| Formula | Case | Functional | Mean Bader charge of Fe [e] | Mean Bader charge of Hf [e] | Mean Bader charge of O [e] |
|---|---|---|---|---|---|
| HfO2 (Pbcn, SG 60) with iron at 18.8% of cation sites, charge neutrality being kept by oxygen vacancies at 4.69% of oxygen sites | 0 GPa, Hf26Fe6O61 quasirandom supercell, single configuration | r2SCAN+rVV10 | 1.84 | 2.73 | -1.34 |